Simulation summary

Within rSCAN, intermetallic Sr<sub>2</sub>Y in I4/mmm, #139 (on the lattice of Sr2Ca) (remark: doubtful) is found to have a density of states within about 0.2 eV of the Fermi energy of 2.046 states/eV per atom.
Within BLYP, Hf<sub>6</sub>N<sub>2</sub>O in P-31m, #162 (on the lattice of Ti6N2O) is found to have a density of states within about 0.2 eV of the Fermi energy of 0.629 states/eV per atom.
AlMo<sub>2</sub>C MAX phase was studied in TM, where its density of states within about 0.2 eV of the Fermi energy equals 0.493 states/eV per atom.
Within r2SCAN+rVV10, intermetallic Hf<sub>2</sub>Sn in Cmmm, #65 (-1% biaxial strain in the (100) plane) is found to have a density of states within about 0.2 eV of the Fermi energy of 0.584 states/eV per atom, a strain-induced change in total energy of 1.876 meV/atom and a mean in-plane normal stress in the tension-positive convention of -1.421 GPa.
intermetallic Hf<sub>2</sub>RhPt<sub>3</sub> in P4mm, #99 was studied in r2SCAN+rVV10, where its density of states within about 0.2 eV of the Fermi energy equals 0.734 states/eV per atom.
Within PBEsol, intermetallic Au<sub>2</sub>AgZn in P4/mmm, #123 (at 6 GPa) is found to have a density of states within about 0.2 eV of the Fermi energy of 0.267 states/eV per atom and an average v<sub>F</sub> of 10.57 10⁵ m/s.
TiGe in P4/mmm was studied in r2SCAN, where its density of states within about 0.2 eV of the Fermi energy equals 0.517 states/eV per atom and its average v<sub>F</sub> equals 4.064 10⁵ m/s.
Within r2SCAN+SOC, trigonal CMn2 in P-3m1 (using the CV2 cell parameters) is found to have a density of states within about 0.2 eV of the Fermi energy of 0.607 states/eV per atom, a maximum spin magnetic moment on a single atom of 2.882 Bohr magnetons and a largest magnitude of the atomic orbital moment μ<sub>L</sub> of 0.002 Bohr magnetons.